BaNi2Si (space group P63/mmc)
functional: DFT-PBEsol
lowest optical phonon frequency at Γ (imaginary shown as negative): 35.88 cm⁻¹

Au4Ca5Ge (space group P4/mmm)
functional: PET-OMAD-S (machine-learned potential)
lowest optical phonon frequency at Γ (imaginary shown as negative): 33.40 cm⁻¹

PdRb2H4 (space group I4/mmm)
functional: DFT-PBEsol
lowest optical phonon frequency at Γ (imaginary shown as negative): 57.71 cm⁻¹

SnAg2RaS4 (space group I222)
functional: DFT-PBEsol
lowest optical phonon frequency at Γ (imaginary shown as negative): 37.15 cm⁻¹

La8Ag2Al (space group C2/m)
functional: DFT-PBEsol
lowest optical phonon frequency at Γ (imaginary shown as negative): 27.80 cm⁻¹

Pt3RhSb8 (space group R-3)
functional: PET-OMat-S (machine-learned potential)
lowest optical phonon frequency at Γ (imaginary shown as negative): 77.65 cm⁻¹

Sr2IrGa2 (space group C2/m)
functional: DFT-r2SCAN
lowest optical phonon frequency at Γ (imaginary shown as negative): 49.11 cm⁻¹

AuPtRh2Mg4 (space group R-3m)
functional: MACE-MPA-0 (machine-learned potential)
lowest optical phonon frequency at Γ (imaginary shown as negative): 72.94 cm⁻¹

Al2RhFe (space group P4/mmm)
functional: DFT-PBEsol
lowest optical phonon frequency at Γ (imaginary shown as negative): 178.6 cm⁻¹

Fr2Te3 (space group Cmc21)
functional: DFT-PBEsol
lowest optical phonon frequency at Γ (imaginary shown as negative): 25.60 cm⁻¹

Cs2AsF5 (space group I4mm)
functional: DFT-PBEsol
lowest optical phonon frequency at Γ (imaginary shown as negative): 47.66 cm⁻¹

NiIn6Bi2 (space group P-62m)
functional: DFT-PBEsol
lowest optical phonon frequency at Γ (imaginary shown as negative): 34.61 cm⁻¹